Simulation summary

short-circuited HfN(111)/AlN(0001)/HfN(111) capacitor with a wurtzite film and N-terminated electrodes, 8 cation layers thick, rock-salt HfN strained to match the film, abrupt interfaces, single domain | RPBE on r²SCAN+rVV10 geometries (remark: the same calculation in r2SCAN+rVV10 missed its lab check; includes any change in the interface's bonding) | ferroelectric modulation of the electron barrier height (polarisation away from minus towards the electrode) -1.57 eV
wurtzite AlN(0001) capacitor with short-circuited W(110) electrodes, single-domain slab with 10 cation planes, bcc tungsten strained to fit it, atomically abrupt interfaces | RPBE on r²SCAN+rVV10 geometries (remark: the same calculation in r2SCAN+rVV10 missed its lab check; includes any change in the interface's bonding) | ferroelectric modulation of the electron barrier height (polarisation away from minus towards the electrode) -0.86 eV
shorted ferroelectric capacitor with P4mm PbTiO3(001) meeting the terminal Rh plane of RhAl(001) at both interfaces, film: 17 cation layers, termination: TiO2, electrodes: RhAl (CsCl prototype) strained to the film, model: abrupt single-domain | r²SCAN+rVV10 (remark: this method missed its lab check; the electrode is strained by up to 7.8%; carriers spilled into the film in r2SCAN+rVV10, so barriers and fields reflect a pinned band edge, not the interface; includes any change in the interface's bonding) | ferroelectric modulation of the electron barrier height (polarisation away from minus towards the electrode) 1.10 eV | switching-induced shift of the electron injection barrier, extrapolated to a thick film (P away from minus toward the electrode) 1.39 eV | effective screening length λ_eff 0.067 angstrom
metal-ferroelectric-metal stack of (001)-oriented Pca2_1 ZrO2 and Si-terminated NiSi2(001) at zero bias, 8-cation-plane slab, NiSi2 in the fluorite structure epitaxially strained to the slab, atomically abrupt contacts, no domain walls, zero of polarization at cubic fluorite | r²SCAN+rVV10 (remark: this method missed its lab check; the electrode is strained by up to 5.8%; an electrode reconstructed; includes any change in the interface's bonding) | ferroelectric modulation of the electron barrier height (polarisation away from minus towards the electrode) 0.18 eV | switching-induced shift of the electron injection barrier, extrapolated to a thick film (P away from minus toward the electrode) 0.18 eV | effective screening length λ_eff 0.015 angstrom
ferroelectric t-PbTiO3(001) (P4mm) between (001)-oriented platinum plates with no voltage across them, 17 cation planes thick, ending in PbO, fcc Pt strained to fit the film, abrupt single-domain model, with Ca in place of all the outermost cations at its top interface, at the top electrode | r²SCAN+rVV10 (remark: this method missed its lab check; carriers spilled into the film in r2SCAN+rVV10, so barriers and fields reflect a pinned band edge, not the interface; includes any change in the interface's bonding) | ferroelectric modulation of the electron barrier height (polarisation away from minus towards the electrode) 1.96 eV | switching-induced shift of the electron injection barrier, extrapolated to a thick film (P away from minus toward the electrode) 2.62 eV | effective screening length λ_eff 0.126 angstrom
ferroelectric o-phase (Pca21) Hf0.5Zr0.5O2 (001) layer between two grounded Ti-terminated TiN (111) contacts, 8 cation planes thick, ordered alloy, rock-salt TiN strained to fit the film, abrupt single-domain model, polarization counted from cubic fluorite, with 1/6 O added for each outermost cation at its top interface, at the top electrode | spin-polarized r²SCAN+rVV10 on geometries relaxed without spin (remark: the same calculation in r2SCAN+rVV10 missed its lab check; sensitive to spin; includes any change in the interface's bonding) | ferroelectric modulation of the electron barrier height (polarisation away from minus towards the electrode) -0.11 eV
a shorted capacitor of polar (Pca21) HfO2 (001) between N-ended TaN(111) electrodes, 8 cation planes thick, rock-salt TaN strained to fit the film, abrupt single-domain model, polarization counted from cubic fluorite | r²SCAN+rVV10 (remark: this method missed its lab check; an electrode reconstructed; includes any change in the interface's bonding) | ferroelectric modulation of the electron barrier height (polarisation away from minus towards the electrode) -1.51 eV | switching-induced shift of the electron injection barrier, extrapolated to a thick film (P away from minus toward the electrode) -1.08 eV | effective screening length λ_eff -0.087 angstrom
MFM capacitor at V = 0 (film: Pca21 Hf0.5Zr0.5O2 (001), both electrodes: W (110)), 8 cation planes thick, ordered alloy, bcc W strained to fit the film, abrupt single-domain model, polarization counted from cubic fluorite, with 1/2 O removed for each outermost cation at its top interface, at the top electrode | r²SCAN+rVV10 (remark: this method missed its lab check; includes any change in the interface's bonding) | ferroelectric modulation of the electron barrier height (polarisation away from minus towards the electrode) 0.56 eV | switching-induced shift of the electron injection barrier, extrapolated to a thick film (P away from minus toward the electrode) 0.56 eV | effective screening length λ_eff 0.045 angstrom
short-circuited TaN(111)/Al0.75Y0.25N(0001)/TaN(111) capacitor with a wurtzite film and Ta-terminated electrodes, 8-cation-plane alloy slab with ordered zigzag chains of the minor cation, TaN in the NaCl structure epitaxially strained to the slab, atomically abrupt contacts, no domain walls | LDA on r²SCAN+rVV10 geometries (remark: the same calculation in r2SCAN+rVV10 missed its lab check; the electrode is strained by up to 7.8%; an electrode reconstructed; includes any change in the interface's bonding) | ferroelectric modulation of the electron barrier height (polarisation away from minus towards the electrode) -0.38 eV
short-circuited TiB2(0001)/AlN(0001)/TiB2(0001) capacitor with a wurtzite film and Ti-terminated electrodes, ferroelectric: 8 cation layers, single domain, electrodes: AlB2-type TiB2 strained to the ferroelectric, interfaces: abrupt | PBEsol on r²SCAN+rVV10 geometries (remark: the same calculation in r2SCAN+rVV10 missed its lab check; includes any change in the interface's bonding) | ferroelectric modulation of the electron barrier height (polarisation away from minus towards the electrode) -1.87 eV
short-circuited thin-film capacitor of (001)-oriented P4mm BaTiO3 contacted by the RuO2 planes of two SrRuO3(001) electrodes, 17 cation planes thick, ending in BaO, cubic perovskite SrRuO3 strained to fit the film, abrupt single-domain model, with Pb in place of all the outermost cations at its top interface, at the top electrode | spin-polarized r²SCAN+rVV10 on geometries relaxed without spin (remark: the same calculation in r2SCAN+rVV10 missed its lab check; sensitive to spin; a band edge is near the Fermi level in r2SCAN+rVV10, so carriers may spill into the film; includes any change in the interface's bonding) | ferroelectric modulation of the electron barrier height (polarisation away from minus towards the electrode) 0.57 eV
ferroelectric t-PbTiO3(001) (P4mm) between (001)-oriented palladium plates with no voltage across them, 16 cation planes thick, ending in TiO2 below and PbO above, fcc Pd strained to fit the film, abrupt single-domain model, at the top electrode | r²SCAN+rVV10 (remark: this method missed its lab check; carriers spilled into the film in r2SCAN+rVV10, so barriers and fields reflect a pinned band edge, not the interface; includes any change in the interface's bonding) | ferroelectric modulation of the electron barrier height (polarisation away from minus towards the electrode) 0.76 eV | switching-induced shift of the electron injection barrier, extrapolated to a thick film (P away from minus toward the electrode) 1.06 eV | effective screening length λ_eff 0.051 angstrom
wurtzite AlN(0001) capacitor with short-circuited Pd(110) electrodes, thickness = 8 cation planes, misfit strain applied to the fcc Pd electrodes, abrupt interfaces and a single domain assumed | TASK on r²SCAN+rVV10 geometries (remark: the same calculation in r2SCAN+rVV10 missed its lab check; includes any change in the interface's bonding) | ferroelectric modulation of the electron barrier height (polarisation away from minus towards the electrode) 0.98 eV
short-circuited NiSi2(001)/AlN(0001)/NiSi2(001) capacitor with a wurtzite film and Si-terminated electrodes, monodomain film of 8 cation layers, NiSi2 in the fluorite structure strained to match it, abrupt interfaces | RPBE on r²SCAN+rVV10 geometries (remark: the same calculation in r2SCAN+rVV10 missed its lab check; an electrode reconstructed; includes any change in the interface's bonding) | ferroelectric modulation of the electron barrier height (polarisation away from minus towards the electrode) -0.71 eV
ferroelectric t-BaTiO3(001) (P4mm) between (001)-oriented aluminum plates with no voltage across them, 17 cation planes thick, ending in BaO, fcc Al strained to fit the film, abrupt single-domain model | spin-polarized r²SCAN+rVV10 on geometries relaxed without spin (remark: the same calculation in r2SCAN+rVV10 missed its lab check; an electrode reconstructed; sensitive to spin; carriers spilled into the film in r2SCAN+rVV10, so barriers and fields reflect a pinned band edge, not the interface; rough, as the potential in the film isn't linear; includes any change in the interface's bonding) | ferroelectric modulation of the electron barrier height (polarisation away from minus towards the electrode) -0.06 eV
short-circuited Mo(001)/Hf0.5Zr0.5O2(001)/Mo(001) capacitor with the film in the ferroelectric Pca2_1 phase, single-domain ordered-alloy slab with 8 cation planes, bcc molybdenum strained to fit it, atomically abrupt interfaces, polarization measured from the cubic fluorite structure | PBEsol with a finer k-mesh on r²SCAN+rVV10 geometries (remark: the same calculation in r2SCAN+rVV10 missed its lab check; the electrode is strained by up to 5.6%; includes any change in the interface's bonding) | ferroelectric modulation of the electron barrier height (polarisation away from minus towards the electrode) -0.26 eV